{"compound": "AlGaIn₂P₄", "space_group": "I4̄2m", "method": "DD-RSH-CAM with spin-orbit coupling", "calculated excess of the least direct gap over the band gap by DD-RSH-CAM [eV]": 0.00}
{"compound": "BeNaBN₂", "space_group": "Ima2", "method": "DD-RSH-CAM", "calculated excess of the least direct gap over the band gap by DD-RSH-CAM [eV]": 0.25}
{"compound": "GaAgSiTe₄", "space_group": "I4̄", "method": "DD-RSH-CAM with spin-orbit coupling", "calculated excess of the least direct gap over the band gap by DD-RSH-CAM [eV]": 0.35}
{"compound": "Na3PS4", "space_group": "Pmn21", "method": "DD-RSH-CAM", "calculated excess of the least direct gap over the band gap by DD-RSH-CAM [eV]": 0.00}
{"compound": "Sn₂Cs₂BrCl₅", "space_group": "P2₁/c", "method": "DD-RSH-CAM with spin-orbit coupling", "calculated excess of the least direct gap over the band gap by DD-RSH-CAM [eV]": 0.00}
{"compound": "SrSiP₂", "space_group": "I4̄2d", "method": "DD-RSH-CAM with spin-orbit coupling", "calculated excess of the least direct gap over the band gap by DD-RSH-CAM [eV]": 0.00}
{"compound": "SnCdGeS₄", "space_group": "I4̄", "method": "DD-RSH-CAM with spin-orbit coupling", "calculated excess of the least direct gap over the band gap by DD-RSH-CAM [eV]": 0.11}
{"compound": "InGa2Se2S", "space_group": "P1", "method": "DD-RSH-CAM with spin-orbit coupling", "calculated excess of the least direct gap over the band gap by DD-RSH-CAM [eV]": 0.00}
{"compound": "KICl2", "space_group": "Pnnm", "method": "DD-RSH-CAM with spin-orbit coupling", "calculated excess of the least direct gap over the band gap by DD-RSH-CAM [eV]": 0.19}
{"compound": "Ga₂K₂As₂O₇", "space_group": "P3̄m1", "method": "DD-RSH-CAM with spin-orbit coupling", "calculated excess of the least direct gap over the band gap by DD-RSH-CAM [eV]": 0.16}